Simulation summary

crystal; space group; case; theory; remark; result
zinc tungsten nitride (ZnWN2); P63/mmc, #194; neutral vacant Zn site, Zn-rich; DFT (r2SCAN); -; energy of formation -1.07 eV
intermetallic Sc2Au2Sn; P4/mbm, #127; -; r2SCAN+rVV10; -; mean atomic volume 20.1 Å^3/atom
intermetallic Mg6PtAg5; Cmmm, #65; (132)-oriented surface; DFT (r2SCAN); -; workfunction 4.08 eV
copper gallium tungsten oxide (Cu8Ga7WO16); P1, #1; -; DFT (r2SCAN); -; bulk modulus B 109 GPa
Al7C3N3; P63mc, #186; S in an interstitial position; DFT (r2SCAN); with one N atom pushed out of its site; relaxation volume of one S interstitial 14.2 Å3
ordered Hf0.25Ti0.75N; Cmmm, #65; -; DFT (LDA); -; bulk modulus B 309 GPa
Nb9O21(AsO4); C2; -; r2SCAN+rVV10; -; magnetic moment per atom 0.00 μB per atom
intermetallic Gd2PdAl3; P21/m, #11; (013)-oriented surface; DFT (r2SCAN); -; workfunction 3.79 eV
Sr16CoSc7W8O48; P1; -; r2SCAN+U; -; heat of formation -3.11 eV/atom
lead gallium oxide (PbGa2O5); Cmcm, #63; -; hybrid DFT (HSE06); -; "calculated Eg (direct) 2.44 eV; bandgap calculated with spin–orbit coupling (SOC) 2.20 eV"
tantalum tungsten antimonide (Ta24W7Sb); Fmmm, #69; -; DFT (r2SCAN); -; bulk modulus B 219 GPa
rubidium thallium selenide (RbTlSe3); Cmc21, #36; -; DFT (r2SCAN); -; magnetic moment per atom 0.00 μB per atom
titanium vanadium carbide (TiV3C); Pnma, #62; (100)-oriented surface; DFT (r2SCAN); -; workfunction 4.02 eV
intermetallic Hf3Zn11; Immm, #71; (010)-oriented surface; BEEF-vdW, on RPBE's structures; -; "BEEF-vdW hydrogen adsorption energy E_ads -0.57 eV; BEEF-vdW nitrogen adsorption energy E_ads -1.68 eV; BEEF-vdW adsorption energy difference (H minus N) 1.11 eV"
K3Ge(OH)S3·H2O; P-1, #2; -; r2SCAN+rVV10; -; mean atomic volume 18.7 Å^3/atom
intermetallic BaPtBi; P-6m2, #187; -; r2SCAN+rVV10; -; "volumetric mass density 9.75 g/cc; E_compound − E_competing phases 10 meV/atom; E_coh 4.50 eV/atom; N(EF) 0.65 per eV per atom"
calcium nickel germanide (CaNiGe2); Cmcm, #63; (111)-oriented surface, NSP calculation; DFT (r2SCAN); -; γ_surf 1.03 J m⁻²
barium bismuth indium sulfide (Ba2BiInS5); Cmc21, #36; -; hybrid DFT (HSE06); -; magnetic moment per atom 0.00 μB per atom
silver mercury selenide (Ag2HgSe2); P21/c, #14; -; hybrid DFT (HSE06); -; "calculated Eg (direct) 0.84 eV; bandgap calculated with spin–orbit coupling (SOC) 0.81 eV"
Ag2CdGeTe2Se2; C2; -; r2SCAN+rVV10; -; "volumetric mass density 5.92 g/cc; E_compound − E_competing phases 34 meV/atom; E_coh 3.01 eV/atom"
pseudobrookite CoTi2O5; -; -; r2SCAN+U+rVV10; -; bulk modulus B 191 GPa
ordered TiGe1.5Si0.5; Pmma, #51; S in an interstitial position; DFT (r2SCAN); with the framework broken; E_bind (single S interstitial) -3.19 eV
Hf7SiO16; P1, #1; Cu in an interstitial position; DFT (r2SCAN); with the framework broken; E_bind (single Cu interstitial) -3.45 eV
ScOsP; Ima2; -; DFT (r2SCAN); -; magnetic moment per atom 0.00 μB per atom
ordered Mg0.5Zn0.5Se0.5S0.5; P3m1, #156; -; the study of doping limits (r2SCAN, against HSE06's band edges); -; "CBM energy minus n-type Fermi-level pinning energy -0.04 eV; p-type pinning level E_pin − E_VBM -0.20 eV"
FeAs2; Pnnm; -; r2SCANh; -; magnetic moment per atom 0.00 μB per atom
Zr3Pd12Cd; P4/mmm; interstitial C; DFT (r2SCAN); -; "E_bind (single C interstitial) -1.89 eV; relaxation volume of one C interstitial 7.5 Å3; C-induced change in net cell magnetic moment (one atom added) 0.00 Bohr magnetons"
magnesium iridium aluminum boride (Mg2Ir5AlB2); P4/mbm, #127; (311)-oriented surface; DFT (r2SCAN); -; workfunction 4.72 eV
Mn4Si7; P-4c2; interstitial F; DFT (r2SCAN); -; "relaxation volume of one F interstitial 17.3 Å3; F-induced change in net cell magnetic moment (one atom added) 1 Bohr magnetons"
yttrium zirconium silicide (Y2Zr3Si4); P21/c, #14; -; DFT (r2SCAN); -; "volumetric mass density 5.15 g/cc; E_compound − E_competing phases -27 meV/atom; E_coh 5.83 eV/atom; N(EF) 0.61 per eV per atom"
SrCaSi; Pnma; -; hybrid DFT (HSE06); with a line 91% as strong at 190 cm⁻¹; strongest IR peak position in HSE06 221 cm-1
Zr8Ge7TcO32; C2, #5; -; DFT (r2SCAN); -; "modulus of rigidity 93 GPa; Young modulus 245 GPa"